Computed values

Q: What does rev-vdW-DF2 give for rock-salt hafnium(IV) carbide (No. 225)?
A: The highest phonon wavenumber, LO-TO splitting not included is 712 cm^-1, the zero-point energy is 0.067 eV/atom and the phonon entropy at 298 K per mole of formula units is 40.2 J/(mol K).

Q: What does rev-vdW-DF2 give for Zr<sub>4</sub>Al<sub>3</sub> (No. 191)?
A: The highest phonon wavenumber, LO-TO splitting not included is 382 cm^-1, the zero-point energy is 0.037 eV/atom and the phonon entropy at 298 K per mole of formula units is 202.3 J/(mol K).

Task: estimate the rev-vdW-DF2 result for hexagonal tantalum heminitride (No. 162).
Answer: highest phonon wavenumber, LO-TO splitting not included 625 cm^-1, zero-point energy 0.055 eV/atom and phonon entropy at 298 K per mole of formula units 75.7 J/(mol K)

Task: estimate the rev-vdW-DF2 result for tantalum dihydride (No. 225).
Answer: highest phonon wavenumber, LO-TO splitting not included 1416 cm^-1, zero-point energy 0.161 eV/atom and phonon entropy at 298 K per mole of formula units 45.3 J/(mol K)

Q: What does rev-vdW-DF2 give for Hf<sub>7</sub>P<sub>4</sub> (No. 12)?
A: The highest phonon wavenumber, LO-TO splitting not included is 385 cm^-1, the zero-point energy is 0.035 eV/atom and the phonon entropy at 298 K per mole of formula units is 352.9 J/(mol K).

Q: What does rev-vdW-DF2 give for Zr<sub>2</sub>Zn (No. 139) (remark: has imaginary modes)?
A: The highest phonon wavenumber, LO-TO splitting not included is 208 cm^-1, the zero-point energy is 0.024 eV/atom and the phonon entropy at 298 K per mole of formula units is 119.8 J/(mol K).

Task: estimate the rev-vdW-DF2 result for Pd<sub>9</sub>Si<sub>2</sub> (No. 62).
Answer: highest phonon wavenumber, LO-TO splitting not included 387 cm^-1, zero-point energy 0.030 eV/atom and phonon entropy at 298 K per mole of formula units 386.2 J/(mol K)

Task: estimate the rev-vdW-DF2 result for CuP10 (P-1).
Answer: highest phonon wavenumber, LO-TO splitting not included 466 cm^-1, zero-point energy 0.052 eV/atom and phonon entropy at 298 K per mole of formula units 260.0 J/(mol K)

Task: estimate the rev-vdW-DF2 result for V5Si3 (I4/mcm).
Answer: highest phonon wavenumber, LO-TO splitting not included 540 cm^-1, zero-point energy 0.051 eV/atom and phonon entropy at 298 K per mole of formula units 172.6 J/(mol K)

Task: estimate the rev-vdW-DF2 result for skutterudite cobalt triphosphide.
Answer: highest phonon wavenumber, LO-TO splitting not included 466 cm^-1, zero-point energy 0.060 eV/atom and phonon entropy at 298 K per mole of formula units 71.0 J/(mol K)

Task: estimate the rev-vdW-DF2 result for ScF3 (R-3c) (remark: has imaginary modes).
Answer: highest phonon wavenumber, LO-TO splitting not included 646 cm^-1, zero-point energy 0.050 eV/atom and phonon entropy at 298 K per mole of formula units 102.0 J/(mol K)

Task: estimate the rev-vdW-DF2 result for alpha-alane (aluminium hydride).
Answer: highest phonon wavenumber, LO-TO splitting not included 1990 cm^-1, zero-point energy 0.167 eV/atom and phonon entropy at 298 K per mole of formula units 30.0 J/(mol K)